Calculated properties

Crystal & Space group & System & Method & Remark & Result \\
\hline
Ti/W(110) (single adatom) & - & - & RPBE & the same calculation in r2SCAN+rVV10 missed its lab check on metal adatoms & adsorption energy relative to the free atom (negative = bound) -5.001 eV \\
N_O defect in a-In-Ga-Zn-O with a cation ratio of In:Ga:Zn = 1:1:4 & - & charge -1, as a nitride ion, with N bonded to Ga at 1.86 Å, Zn at 1.95 Å, Zn at 2.02 Å, In at 2.13 Å & r2SCAN & a learned potential made the glass & highest local vibrational mode frequency of the defect (harmonic, frozen host) 655 1/cm; Bader charge of that N -1.56 e \\
Si(nPr)(OMe)3 adsorbed on Ru(0001), with a full layer of H in fcc hollows & - & coverage 0.63 per nm², intact & r2SCAN+rVV10 & - & shortest non-bonded adsorbate O to surface Ru distance 3.23 angstrom; largest Δd(Si-O) on adsorption 0.010 angstrom \\
WSi2(110)/w-GaN(0001)/WSi2(110) heterostructure under short-circuit boundary conditions & - & 8 cation planes thick, tetragonal WSi2 strained to fit the film, abrupt single-domain model, planes counted from the interface that the polarization points away from & r2SCAN+rVV10 & not checked against measurements; the electrode is strained by up to 6.1%; an electrode reconstructed & layer-resolved out-of-plane cation–anion polar shift (cation layer 7) 0.65 angstrom; layer-resolved out-of-plane cation–anion polar shift (cation layer 8) 0.70 angstrom \\
bare silicon (001) wafer surface, 2×1 reconstructed & - & reaction PH3(g) → PH2* + H* (dissociative adsorption) at the two atoms of one dimer (bare Ge and bare Ge), 2.36 nm² cell & r2SCAN+rVV10 & - & zero-point vibrational energy (ZPVE) correction to the TS energy, relative to the separated reactants -0.02 eV; ZPE correction to the reaction energy, separated reactants → product 0.05 eV \\
gas-phase formation of SiBr3I and HBr from SiBr4 and HI by protonolysis & - & - & transition-state theory with Eckart tunneling on CCSD(T)//ωB97X-D3(BJ) & the same calculation in ωB97M-V missed its lab check on rates; its basis overbinds saddles with such heavy atoms, so the barrier is probably too low & common logarithm of the high-pressure limiting rate coefficient in cm³ molecule⁻¹ s⁻¹ at 100 °C -38.1; common logarithm of the high-pressure limiting rate coefficient in cm³ molecule⁻¹ s⁻¹ at 200 °C -32.7; common logarithm of the high-pressure limiting rate coefficient in cm³ molecule⁻¹ s⁻¹ at 300 °C -29.2; common logarithm of the high-pressure limiting rate coefficient in cm³ molecule⁻¹ s⁻¹ at 400 °C -26.7 \\
Mo & Im-3m & in shear on (110) along [1-10], other stresses relaxed & r2SCAN & - & deformation energy (1.4% strain in shear) 1.5 meV atom⁻¹; deformation energy (3.5% strain in shear) 9.7 meV atom⁻¹; deformation energy (7% strain in shear) 38.9 meV atom⁻¹; deformation energy (10.5% strain in shear) 85.7 meV atom⁻¹; deformation energy (14% strain in shear) 146.3 meV atom⁻¹; deformation energy (15.8% strain in shear) 179.9 meV atom⁻¹ \\
gas-phase reaction Nb(O)H3 → Nb(O)H2 + H & - & - & a collision-limit estimate on r2SCAN-D4//PBE0-D3(BJ) & not checked against measurements & log10 of an upper bound on the high-pressure rate constant in s⁻¹ at 200 °C -14.2; log10 of an upper bound on the high-pressure rate constant in s⁻¹ at 300 °C -8.7; log10 of an upper bound on the high-pressure rate constant in s⁻¹ at 400 °C -4.9 \\
alpha-quartz silicon(IV) oxide & - & silver interstitial (Ag_i), charge +1 & r2SCAN & such values missed their lab check & initial-state chemical shift of the O 1s binding energy with respect to the defect-free host, averaged over 2 atoms located 2.2 Å from the center of the defect 1.69 eV; initial-state chemical shift of the oxygen 1s binding energy for one atom 2.5 Å from the centre of the defect, referenced to the perfect lattice 1.37 eV; initial-state O 1s core-level binding energy shift relative to the pristine crystal, averaged over 2 atoms at 2.6 Å from the defect center (lower value of 2 inequivalent site types at that distance) 1.23 eV; O 1s BE shift vs. defect-free bulk in the initial-state approximation (single atom 2.6 Å from the defect centre, higher-valued of 2 environments at this distance) 1.35 eV; initial-state chemical shift of the oxygen 1s binding energy for one atom 3.2 Å from the centre of the defect, referenced to the perfect lattice 0.89 eV; initial-state chemical shift of the oxygen 1s binding energy for one atom 3.3 Å from the centre of the defect, referenced to the perfect lattice 0.88 eV \\
a free-standing (110) film of 8 cation layers cut from polar orthorhombic (Pca21) Hf0.5Zr0.5O2 & - & polar axis c, Hf and Zr in alternate planes, with 3 NH3 taken up on each face per 37 Å² cell & r2SCAN+rVV10 & the same calculation in HSE06 missed its lab check; some molecules are loosely bound and turn easily; sensitive to the arrangement of H; the k-mesh can miss a band edge & E_vac − E_VBM(bulk) averaged over both surfaces 5.43 eV \\
4L-WS2 in the AbA-BcB-CbC-AcA configuration & - & sites lettered from the bottom, anions in capitals & r2SCAN+rVV10 & not checked against measurements & proportion of the conduction-band-edge state localised in layer 1 from the bottom 16 %; proportion of the conduction-band-edge state localised in layer 2 from the bottom 34 %; proportion of the conduction-band-edge state localised in layer 3 from the bottom 34 %; proportion of the conduction-band-edge state localised in layer 4 from the bottom 16 % \\
W on Ga's site with added H near the interface of amorphous HfO2 on amorphous InGa3Zn2O8 & - & 1.5 Å into the amorphous InGa3Zn2O8 from interface 1 & HISS & one site in one model; one charge is only metastable; the glass itself may hold the carrier; includes a wider rearrangement of the stack; the same calculation in HSE06 missed its lab check & (+3/+2) charge transition level above the VBM of amorphous InGa3Zn2O8 4.80 eV; (+3/+1) charge transition level above the VBM of amorphous InGa3Zn2O8 4.28 eV; (+1/0) charge transition level above the VBM of amorphous InGa3Zn2O8 4.77 eV \\
amorphous HfO2 surface bearing 6.7 OH groups per nm² & - & HfI4 adsorbed on a full inhibitor layer of (dimethylamino)trimethylsilane (bound by SiMe3(NMe2) + H* → SiC3H9* + C2H7N; 2.5 per nm²), 1.19 nm² cell, gas at 10 Pa & transition-state theory on ωB97M-V//r2SCAN+rVV10 & not checked against measurements; one patch of a glass that a learned potential made; with estimated vibrations & log10(equilibrium coverage) of the molecularly adsorbed species at 250 °C, as a fraction of sites and with reactions neglected -0.8 \\
alpha-aluminium oxide & - & germanium substitutional on aluminum (GeAl), in its lowest form at each charge & DD-r2SCAN & not checked against measurements & lowest eigenvalue of the elastic dipole tensor in charge state -1, with the Fermi level at the VBM (positive for lattice expansion) 8.9 eV; P2 (principal elastic dipole components ordered P1 ≤ P2 ≤ P3, positive = expansive), q = -1, EF = E_VBM 27.6 eV; maximum principal elastic dipole, charge -1, EF − E_VBM = 0 (positive for expansion) 27.6 eV \\
bare, unpassivated (001) surface of the C54 polymorph of TiSi2 & - & O atom (bonded to Ru, and to Si and Ti of the surface; one of 2 alike) of intact adsorbed RuO4, coverage 0.64 per nm² & RPBE ΔSCF on r2SCAN+rVV10 geometries & its lab check passed, but had no case like this; the thin slab distorts; the surface is metastable, as it has a lower form; partly dissociated, with a bond stretched by over 18%; at best metastable, as a reacted form is lower; a bond of the surface opens & O 1s binding energy (referenced to the Fermi level, calibrated to one measured line) 530.31 eV \\
the Σ9 (5 5 11)/(1 1 13)[1-10] asymmetric tilt grain boundary in diamond-cubic Si & - & - & HSE06 & not checked against measurements; a lower structure may exist; may not be converged & work of separation, W_sep 2.64 J/m² \\
zirconium & P63/mmc & La solute atom at an Zr lattice site near the I2 SF on (0001) & PBEsol on r2SCAN geometries & not checked against measurements & E_seg at the site nearest the fault plane, negative for binding -0.208 eV \\
Mn single atom on defective free-standing 1H-MoSe2 monolayer with a four-atom vacancy (1 Mo + 3 neighbouring Se) cut from the upper side & - & where it lands from above, in a periodic sheet of 77 atoms & HSE06+rVV10 on r2SCAN+rVV10 geometries & - & highest occupied eigenvalue aligned to the electrostatic vacuum potential on the atom's side -5.66 eV; LUMO energy referenced to vacuum at the atom-bearing face -4.74 eV \\
atomic H adsorbed on Al/Ni-terminated NiAl(110) precovered with 6.4 Al(CH3) per nm² & - & 0.94 nm² cell & rev-vdW-DF2 & this method missed its lab check on clean surfaces & formation energy referenced to gas-phase H2 -0.08 eV; ΔΔE_ads vs. clean surface (positive = weaker binding) 0.23 eV \\
amorphous InGaZnO4 with a low mass density of 4.75 g cm⁻³ & - & In atom (with a share of the trapped electrons; neighbours O at 2.12, 2.14 and 2.19 Å; nearest metal Zn at 2.57 Å; 3.12 Å from the defect) at interstitial H (charge -1; as a hydroxyl; nearest metals Zn at 2.6 Å, In at 2.7 Å, Ga at 2.7 Å, Zn at 2.8 Å and Ga at 2.9 Å) & r2SCAN & not checked against measurements; a learned potential made the glass; metals trap two of the electrons, and in HSE06 such forms are almost never as stable as charge +1; includes a lasting rearrangement of the glass; without the cell's charged background, about 0.2 eV higher per unit of positive charge; with the core hole its sign may differ & initial-state In 1s core-level shift (CLS) from the mean In binding energy in the defect-free film 0.21 eV; initial-state contribution to the In 1s binding energy shift, referenced to the same atom with no defect present 0.30 eV \\
the gas-phase reaction InMe2(StBu) → InMe2(SH) + Me2C=CH2 & - & - & CCSD(T)//PBE0-D3(BJ) & not checked against measurements & enthalpy of activation at 298 K (one step) 248.5 kJ mol⁻¹ \\
Na + Mo system (two neutral atoms in free space) & - & lowest electronic state found, spin-unrestricted & scalar-relativistic Hartree-Fock & unlike r2SCAN's & number of unpaired electrons (nα − nβ) at r = 0.3 Å 3; number of unpaired electrons (nα − nβ) at r = 0.35 Å 3; number of unpaired electrons (nα − nβ) at r = 0.6 Å 3; number of unpaired electrons (nα − nβ) at r = 1.3 Å 5; number of unpaired electrons (nα − nβ) at r = 1.4 Å 5; number of unpaired electrons (nα − nβ) at r = 1.5 Å 5 \\
gas-phase reaction WF6 + cyclo[CH2SiH2CH2SiH2] → W(CH2SiH2CH2SiH2F)F5 & - & second reactant: a molecular model of a carbosilane ring of two Si; surface modeled: a low-k organosilicate & r2SCAN-D4//ωB97X-D3(BJ) & not checked against measurements & activation enthalpy ΔH‡ at 298 K for the singlet pathway from isolated reactants 144.3 kJ mol⁻¹ \\
F + Te system (two neutral atoms in free space) & - & lowest electronic state found, relative to the separate atoms & scalar-relativistic CCSD(T) & not checked against measurements & pair interaction energy at an interatomic distance of 0.5 Å 926.8 eV; pair interaction energy at an interatomic distance of 0.6 Å 523.7 eV; pair interaction energy at an interatomic distance of 0.7 Å 315.5 eV; pair interaction energy at an interatomic distance of 0.8 Å 198.8 eV; pair interaction energy at an interatomic distance of 0.9 Å 125.2 eV; pair interaction energy at an interatomic distance of 1 Å 75.20 eV \\